DFT results

Calculations on tetragonal MoB (at 10 GPa) with WC yield a DOS near E$_{F}$ (about ±0.2 eV) of 0.315 states/eV per atom.

With r²SCAN, we obtain for Ba$_{2}$Cu$_{2}$AsSbF$_{2}$ in P4mm, tetragonal (-1.2% biaxial strain in the (001) plane) a DOS near E$_{F}$ (about ±0.2 eV) of 0.356 states/eV per atom and a half-trace of the in-plane stress tensor (compression negative) of -0.943 GPa.